Simulation summary

With HSE, we obtain for Sn on Hf's site next to Ti on Hf's site in monoclinic HfO2 (P21/c) (charge +1, spin 1/2, about C1 symmetry, nucleus: Hf with 7 O at 2.03 to 2.23 Å, 2.23 Å from the atom with the most spin) a net spin on the atom (in its Voronoi cell) of -0.010 electrons, a net p spin on the atom (in its PAW sphere) of -0.001 electrons and a net d spin on the atom (in its PAW sphere) of -0.010 electrons.

Calculations on the (Si_As + Si_As) complex in zinc-blende GaAs (charge -1, spin 1/2, about C2v symmetry, nucleus: Ga with 1 Si at 2.41 Å and 3 As at 2.46 to 2.49 Å, 2.41 Å from the atom with the most spin, mean of 2 alike) with PBEsol on HSE06 geometries (remark: probably depends on the cell's size) yield a net spin on the atom (in its Voronoi cell) of 0.031 electrons.

With r2SCAN on HSE06 geometries, we obtain for the (Al_Si + C_Si) complex in beta-SiC (3C polytype, charge 0, spin 1/2, about Cs symmetry, nucleus: C with 1 C at 1.59 Å, 2 Si at 1.94 Å and 1 Al at 2.19 Å, with the most spin) a net spin on the atom (in its Voronoi cell) of 0.392 electrons.

Calculations on the (C_O + Sr_Hf) complex in HfZrO4 (Pc) (polar orthorhombic phase, Hf and Zr in alternate (001) planes, charge +1, spin 1/2, on the O site with 2 Hf and 2 Zr at a mean 2.19 Å, about C1 symmetry, nucleus: Hf with 6 O at 2.04 to 2.18 Å and 1 C at 2.36 Å, 2.36 Å from the atom with the most spin) with r2SCAN on HSE06 geometries (remark: this charge is never the stable one) yield a net spin on the atom (in its Voronoi cell) of 0.049 electrons.

Calculations on Sc on Al's site next to Ti on Al's site in wurtzite AlN (P63mc) (charge 0, spin 1/2, about Cs symmetry, nucleus: Sc with 4 N at 2.03 to 2.09 Å, part of the defect, 3.12 Å from the atom with the most spin) with HSE yield a net spin on the atom (in its Voronoi cell) of 0.030 electrons, a net p spin on the atom (in its PAW sphere) of 0.002 electrons and a net d spin on the atom (in its PAW sphere) of 0.026 electrons.

With HSE, we obtain for the (In_Ga + Mn_Ga) complex in wurtzite GaN (P63mc) (charge 0, spin 2, about Cs symmetry, nucleus: Mn with 4 N at 1.92 to 2.03 Å, part of the defect and with the most spin) a net spin on the atom (in its Voronoi cell) of 3.798 electrons, a net s spin on the atom (in its PAW sphere) of 0.025 electrons, a net p spin on the atom (in its PAW sphere) of 0.055 electrons and a net d spin on the atom (in its PAW sphere) of 3.629 electrons.

With HSE, we obtain for a Re_Ga center in InGaZnO4 (P2/m) (Ga and Zn ordered in rows, charge +1, spin 3/2, about C1 symmetry, nucleus: In with 6 O at 2.13 to 2.25 Å, 3.7 Å from the atom with the most spin) a net spin on the atom (in its Voronoi cell) of 0.005 electrons, a net s spin on the atom (in its PAW sphere) of 0.003 electrons, a net p spin on the atom (in its PAW sphere) of 0.003 electrons and a net d spin on the atom (in its PAW sphere) of 0.001 electrons.

Calculations on the (Sb_Si + Se_Si) complex in diamond cubic Si (charge 0, spin 1/2, about C3v symmetry, nucleus: Si with 4 Si at 2.36 Å, 5.8 Å from the atom with the most spin, mean of 6 alike) with HSE (remark: probably depends on the cell's size) yield a net spin on the atom (in its Voronoi cell) of 0.008 electrons, a net s spin on the atom (in its PAW sphere) of 0.002 electrons and a net p spin on the atom (in its PAW sphere) of 0.001 electrons.

With r2SCAN on HSE06 geometries, we obtain for an Ir_C center in cubic diamond (C) (charge 0, spin 1/2, about C3v symmetry, nucleus: C with 4 C at 1.52 to 1.55 Å, 4.01 Å from the atom with the most spin, mean of 3 alike) a net spin on the atom (in its Voronoi cell) of 0.012 electrons.

With PBEsol on HSE06 geometries, we obtain for the (F_O + F_O) complex in cubic Y2O3 (charge +1, spin 1/2, about C1 symmetry, nucleus: F with 4 Y at 2.28 to 2.49 Å, part of the defect, 2.32 Å from the atom with the most spin) (remark: this charge is never the stable one) a net spin on the atom (in its Voronoi cell) of 0.085 electrons.

Calculations on Ir on Si's site in β-Si3N4 (P63/m) (charge -1, spin 1, about Cs symmetry, nucleus: Si with 4 N at 1.66 to 1.73 Å, 3.17 Å from the atom with the most spin) with DD-PBE0 on HSE06 geometries (remark: the ground state is unsure) yield a net spin on the atom (in its Voronoi cell) of 0.021 electrons.

With PBEsol on HSE06 geometries, we obtain for the (In_Ge + N_Ge) complex in diamond-cubic Ge (at the measured lattice, charge -1, spin 1/2, about C3v symmetry, nucleus: In with 1 N at 2.32 Å and 3 Ge at 2.60 Å, part of the defect, 3.46 Å from the atom with the most spin) (remark: the cell is far too small for this state; sensitive to the k-mesh) a net spin on the atom (in its Voronoi cell) of 0.016 electrons.

With r2SCAN on HSE06 geometries, we obtain for a Cr_Zr center in m-ZrO2 (charge -2, spin 2, about C1 symmetry, nucleus: Zr with 7 O at 2.05 to 2.32 Å, 3.52 Å from the atom with the most spin) a net spin on the atom (in its Voronoi cell) of 0.011 electrons.

With PBEsol on HSE06 geometries, we obtain for C on O's site next to Mg on Al's site in α-Al2O3 (R-3c) (charge 0, spin 1/2, about C1 symmetry, nucleus: Al with 6 O at 1.83 to 1.98 Å, 2.88 Å from the atom with the most spin) a net spin on the atom (in its Voronoi cell) of 0.007 electrons.

With DD-PBE0 on HSE06 geometries, we obtain for the (N_O + Zr_La) complex in A-La2O3 (charge +1, spin 1/2, on the O site with 6 La at a mean 2.73 Å, about C1 symmetry, nucleus: La with 6 O at 2.36 to 2.76 Å and 1 N at 2.81 Å, 2.81 Å from the atom with the most spin) (remark: this charge is never the stable one) a net spin on the atom (in its Voronoi cell) of 0.013 electrons.

Calculations on a vanadium substitutional on hafnium in hafnon (HfSiO4) (charge 0, spin 1/2, about D2d symmetry, nucleus: Hf with 8 O at 2.11 to 2.27 Å, 3.58 Å from the atom with the most spin, mean of 4 alike) with r2SCAN on HSE06 geometries yield a net spin on the atom (in its Voronoi cell) of 0.000 electrons.

Calculations on a Cu_Ga center in 3C-GaP (charge 0, spin 1, about C3v symmetry, nucleus: P with 1 Cu at 2.31 Å and 3 Ga at 2.34 to 2.37 Å, 2.31 Å from the atom with the most spin, mean of 3 alike) with r2SCAN on HSE06 geometries (remark: sensitive to the k-mesh) yield a net spin on the atom (in its Voronoi cell) of 0.217 electrons.

With r2SCAN on HSE06 geometries, we obtain for the (Zn_Ga + H_i) complex in monoclinic Ga2O3 (charge +1, spin 1/2, on the Ga site with 4 O at a mean 1.84 Å, about C1 symmetry, nucleus: Ga with 6 O at 1.92 to 2.06 Å, 2.04 Å from the atom with the most spin) a net spin on the atom (in its Voronoi cell) of -0.006 electrons.

Calculations on a Mn_Sn center in tetragonal rutile SnO2 (charge -1, spin 2, about C2h symmetry, nucleus: Sn with 6 O at 2.04 to 2.08 Å, 3.69 Å from the atom with the most spin, mean of 4 alike) with PBEsol on HSE06 geometries yield a net spin on the atom (in its Voronoi cell) of 0.007 electrons.

Calculations on Pt on In's site in zinc-blende InP (F-43m) (charge +1, spin 1, about Cs symmetry, nucleus: P with 1 Pt at 2.36 Å and 3 In at 2.60 to 2.61 Å, 2.36 Å from the atom with the most spin) with DD-PBE0 on HSE06 geometries (remark: the ground state is unsure) yield a net spin on the atom (in its Voronoi cell) of 0.254 electrons.

Calculations on a Co_Si center in sinoite (Si2N2O) (charge -2, spin 3/2, about C1 symmetry, nucleus: Si with 1 O at 1.64 Å and 3 N at 1.65 to 1.75 Å, 3.16 Å from the atom with the most spin) with PBEsol on HSE06 geometries yield a net spin on the atom (in its Voronoi cell) of 0.009 electrons.